Calculated properties

Calculations on orthorhombic MgFeTi$_{4}$O$_{10}$ (Amm2) (at 600 kelvin) with r2SCAN+U yield a frequency below which heat is carried (50%) of 73 cm-1 and a frequency below which heat is carried (90%) of 310 cm-1.
With DFT-r2SCAN, we obtain for ceria (CeO2) (Fm-3m) (at 600 K) a frequency below which heat is carried (50%) of 135 cm-1 and a frequency below which heat is carried (90%) of 346 cm-1.